First-principles data

| Compound | Space group | System | Functional | Surface energy [J/m2] |
|---|---|---|---|---|
| Rb2TcCl2I4 | C2/m | (110) surface, 18.3 Å film | GGA-PBEsol | 0.1 |